formula; space group; system; method; remark; result
Mo2VTiO6; R3; +1.2% equibiaxial strain in (0001); PBEsol; "doubtful: it relaxed to a cell whose proportions differ from the given one's by over 8%; without LO-TO splitting"; maximum zone-center phonon frequency (no LO-TO splitting) 611 cm^-1
PbGeSi; C2/m; -; PBEsol; -; formation enthalpy 0.25 eV per atom